Calculated properties

1. reaction Mo((CH3)3CN)2(N(CH3)2)2* → Mo((CH3)3CN)2(N(CH3)2)* + N(CH3)2* on Mo(110) precovered with 9.1 O per nm², surface cell area 1.75 nm²: harmonic transition-state theory on rev-vdW-DF2 (remark: this method missed its lab check on clean surfaces' barriers; the saddle has no imaginary mode on a rigid slab; may be too fast, as any rise to the separated fragments isn't counted) log₁₀ of the reaction probability per gas-surface collision at 300 °C, without blocking by the layer 0.0
2. the reaction O2* → 2 O* on Ru(0001) precovered with 2.5 acac per nm², 1.59 nm² cell, acac: acetylacetonate: harmonic transition-state theory on optB88-vdW//rev-vdW-DF2 (remark: the same calculation in rev-vdW-DF2 missed its lab check on clean surfaces' barriers; the barrier may be far too high, as the top wasn't joined to the reactant; any barrier to entering the layer is left out; no saddle, as the path falls straight to the products) log₁₀ of the reaction probability per gas-surface collision at 300 °C, without blocking by the layer 0.0